First-principles data

Pa2AuAl3 (P63/mmc)
functional: DFT-r2SCAN
E_form: -0.45 eV per atom

ThTaC2 (R-3m, no. 166), spin-unpolarized
functional: DFT-r2SCAN
E_form: -0.48 eV per atom

anilite Cu7S4
functional: DFT-HSE06
E_form: -0.27 eV per atom

MnZr(BO3)2 (R-3, no. 148)
functional: r²SCAN+U
E_form: -2.92 eV per atom